First-principles data

Compound & Functional & Remark & Activation energy Ea (reference: reactants adsorbed separately) [eV] \\
\hline
the reaction NH3* + F* → NH2* + HF* on Si-terminated TaSi2(10-12) & r²SCAN+rVV10//rev-vdW-DF2 & the same calculation in rev-vdW-DF2 missed its lab check; the saddle is mainly another motion than the bond's breaking & 1.33 \\
the reaction (Cp)* + O* → cyclo[CCHCHCHCH]* + OH* on Ru(10-15) & optB88-vdW//rev-vdW-DF2 & the same calculation in rev-vdW-DF2 missed its lab check & 1.61 \\